Simulation summary

gaseous Co(CO)(NO)(PMe3)⁺, doublet, cation of: carbonyl(nitrosyl)(trimethylphosphine)cobalt | ωB97X-D3(BJ) | zero-point energy: 3.548 eV
gaseous IrCp(CO)(NCMe)⁺, doublet, rearranged, cation of: (acetonitrile)(carbonyl)(cyclopentadienyl)iridium | ωB97X-D3(BJ) | zero-point energy: 3.857 eV
gaseous NbPhF4, name: tetrafluoro(phenyl)niobium | ωB97X-D3(BJ) | zero-point energy: 2.748 eV
gaseous ScCl3(thf)⁺, doublet, cation of: trichloro(tetrahydrofuran)scandium | ωB97X-D3(BJ) | zero-point energy: 3.361 eV
gaseous SbCl3(PMe3), name: trichloro(trimethylphosphine)antimony | ωB97X-D3(BJ) | zero-point energy: 3.247 eV
gaseous SiH2(PH3)⁻, doublet, in loosely held pieces, anion of: dihydrido(phosphine)silicon | ωB97X-D3(BJ) | zero-point energy: 0.994 eV | lowest harmonic wavenumber: 56 cm-1 | highest harmonic wavenumber: 2460 cm-1